A surface Zn atom (bonded to 3 O, and to N of the adsorbate; 1.4 Å below the adsorbate-free surface's top heavy atom) beside intact adsorbed pyridine on (0001)-oriented wurtzite-phase ZnO, surface-hydroxylated to 5.6 bridging OH groups/nm² (surface coverage 0.92 nm⁻²) was studied in PBEsol ΔSCF on r²SCAN+rVV10 geometries (remark: the slab has an unscreened polarization field; the slab's own field lowers the top's lines by roughly 0.2 eV against the substrate's; its calibration, in a metal, may not carry over; a bond of the surface opens), where its core-level Zn 2p3/2 binding energy (from the vacuum level of the adsorbate-free surface, calibrated to one measured line) equals 1024.36 eV.